Relaxed structures from a DFT study of Zr on Al's site next to a vacancy of N in AlN (P63mc)

They can include metastable forms, forms that only their symmetry keeps from distorting, and reference structures, such as a clean host or a free molecule. Many lattices were held, and may come from another functional. Learned potentials proposed many of the starting structures, and made any amorphous part.

A supercell with the defect (79 Al, 79 N and 1 Zr atoms, charge -2), relaxed in r2SCAN:
159
Lattice="-12.4285 0 0 6.2142 -5.3817 9.9579 -1.5536 13.4542 0" pbc="T T T"
Al -3.145 1.825 0.006
Al -12.418 7.134 0.011
Al -4.608 9.897 0.004
Al -1.466 9.99 0.003
Al -6.163 12.563 -0.001
Al -2.949 12.57 0.005
N -7.76 -0.903 1.895
N -4.672 -0.893 1.9
N -9.319 1.801 1.891
N -6.225 1.791 1.89
N -3.136 1.819 1.909
N -0.013 1.804 1.907
N -10.874 4.472 1.891
N -7.765 4.487 1.889
N -4.673 4.49 1.892
N -1.564 4.486 1.902
N 0.011 7.141 1.909
N -9.313 7.161 1.895
N -6.21 7.18 1.89
N -3.115 7.16 1.9
N -10.868 9.848 1.9
N -7.762 9.863 1.896
N -4.656 9.869 1.909
N -10.847 -0.883 2.018
N -1.626 -0.853 1.972
N -1.55 9.778 1.969
Al -1.575 11.647 2.336
Al -10.878 0.903 2.495
Al -7.778 0.89 2.481
Al -4.669 0.897 2.49
Al -1.577 0.912 2.498
Al -9.32 3.586 2.48
Al -6.219 3.583 2.479
Al -3.119 3.599 2.491
Al -0.005 3.59 2.488
Al -10.867 6.261 2.486
Al -7.756 6.279 2.486
Al -4.665 6.278 2.489
Al -1.555 6.279 2.492
Al 0.006 8.943 2.499
Al -9.317 8.961 2.48
Al -6.207 8.972 2.487
Al -3.105 8.954 2.5
Al -10.87 11.65 2.495
Al -7.767 11.66 2.484
Al -4.673 11.671 2.502
N -9.308 -1.808 4.398
N -6.219 -1.791 4.383
N -3.129 -1.799 4.404
N -0.016 -1.805 4.357
N -7.773 0.897 4.383
N -4.669 0.898 4.392
N -1.558 0.918 4.404
N 1.552 0.916 4.4
N -9.322 3.589 4.372
N -6.216 3.582 4.369
N -3.108 3.591 4.389
N 0 3.597 4.39
N -7.753 6.28 4.376
N -4.662 6.271 4.388
N -1.55 6.276 4.391
N 1.56 6.268 4.376
N -9.317 8.962 4.372
N -6.22 8.968 4.387
N -3.123 8.955 4.401
N 0.016 8.954 4.403
Al -1.549 -0.902 4.939
Al 1.536 -0.908 4.923
Al -1.554 9.869 4.942
Al -7.773 -0.897 4.98
Al -4.669 -0.898 4.984
Al -9.322 1.801 4.981
Al -6.222 1.797 4.983
Al -3.113 1.796 4.982
Al -0.001 1.802 4.981
Al -7.768 4.487 4.971
Al -4.668 4.475 4.974
Al -1.554 4.486 4.983
Al 1.561 4.485 4.981
Al -9.313 7.169 4.971
Al -6.209 7.177 5.002
Al -3.105 7.171 4.981
Al 0.013 7.167 4.984
Al -7.778 9.866 4.97
Al -4.664 9.864 4.98
Al 1.563 9.855 4.986
N -7.775 4.472 6.835
N -9.331 7.17 6.835
N -6.237 -3.573 6.855
N -3.099 -3.575 6.869
N 0.001 -3.593 6.863
N 3.113 -3.593 6.88
N -7.774 -0.888 6.877
N -4.669 -0.896 6.882
N -1.552 -0.892 6.859
N 1.551 -0.895 6.851
N -6.217 1.797 6.876
N -3.108 1.788 6.879
N 0.004 1.802 6.881
N 3.11 1.8 6.879
N -4.656 4.455 6.856
N -1.548 4.48 6.883
N 1.561 4.485 6.877
N -6.158 7.204 6.894
N -3.081 7.168 6.869
N 0.013 7.167 6.88
Al 0.001 -1.796 7.44
Al -4.626 6.24 7.448
Al -6.232 9.013 7.448
Al -6.227 -1.792 7.473
Al -3.102 -1.787 7.458
Al 3.1 -1.796 7.456
Al -7.767 0.905 7.472
Al -4.667 0.9 7.472
Al -1.547 0.895 7.456
Al 1.559 0.897 7.455
Al -6.23 3.611 7.499
Al -3.104 3.579 7.475
Al 0.016 3.595 7.475
Al 3.128 3.602 7.478
Al -1.535 6.277 7.475
Al 1.582 6.286 7.478
Al 3.119 8.941 7.5
Al -3.109 8.964 7.453
Al 0.004 8.968 7.459
Al -7.764 6.28 7.582
N -4.683 -4.279 9.311
N -4.483 6.155 9.309
N -1.56 -4.492 9.359
N 1.538 -4.478 9.363
N 4.593 -4.398 9.382
N -6.241 -1.753 9.369
N -3.085 -1.77 9.359
N 0.001 -1.792 9.352
N 3.081 -1.765 9.36
N -4.641 0.871 9.369
N -1.529 0.898 9.359
N 1.564 0.915 9.359
N 4.655 0.896 9.37
N -6.165 3.49 9.379
N -3.063 3.547 9.37
N 0.034 3.604 9.372
N 3.149 3.614 9.372
N -1.499 6.279 9.37
N 1.608 6.302 9.372
Zr -6.397 7.066 9.768
Al -3.104 -3.562 9.948
Al -0.01 -3.59 9.945
Al -4.66 -0.913 9.948
Al -1.541 -0.888 9.947
Al 1.544 -0.876 9.948
Al 0.017 1.811 9.948
Al -4.644 4.424 9.949
Al -6.265 -3.556 9.952
Al 4.637 -0.886 9.957
Al -3.091 1.771 9.953
Al 3.124 1.826 9.956
Al -1.532 4.485 9.953
Al -3.068 7.158 9.952
